Computed values

| Compound | System | Method | Remark | ΔΔE_TS (covered − clean, each vs. gas phase) [eV] |
|---|---|---|---|---|
| HCHO* → CH2* + O* on Ru(0001) precovered with 1.3 hfac nm⁻² | 1.59 nm² cell, hfac: hexafluoroacetylacetonate | r2SCAN+rVV10//rev-vdW-DF2 | the same calculation in rev-vdW-DF2 missed its lab check on clean surfaces' barriers; the clean surface's cell may differ in width | -0.02 |
| the reaction CH3CH2I* → C2H5* + I* on Ir(111) precovered with 1.9 hfac per nm² | 1.61 nm² cell, hfac: hexafluoroacetylacetonate | rev-vdW-DF2 | this method missed its lab check on clean surfaces' barriers; the clean surface's cell may differ in width; further bonds break past the saddle | 0.04 |